DFT results

At the GGA-PBEsol level, orthorhombic Zr4CN3 in No. 65 (+1.5% equibiaxial strain in (001)) shows a density of states within about 0.2 eV of the Fermi level of 0.289 states/eV per atom.